First-principles data

bare Mo(110), surface Mo atom (bonded to 10 Mo, and to N of the adsorbate; 0.1 Å above the adsorbate-free surface's top heavy atom) beside intact adsorbed MeNH2, coverage 0.89 per nm²
functional: r2SCAN ΔSCF on r2SCAN+rVV10 geometries
remark: its lab check passed, but had no case like this
Mo 3d5/2 BE (vs. E_F, one-point calibration to experiment): 227.85 eV
ΔBE(Mo 3d5/2) vs. the substrate peak: -0.04 eV
Mo 3d5/2 BE shift from the substrate line (initial-state part only): 0.10 eV
final-state (screening) contribution to the Mo 3d5/2 binding energy shift from the substrate line: -0.14 eV